DFT results

Crystal  Method  Remark  Formation energy (against Ir(s), HF(g) and H2(g)) [eV]
IrF adsorbed on Ir(111)  RPBE//rev-vdW-DF2  the same calculation in rev-vdW-DF2 missed its lab check  0.70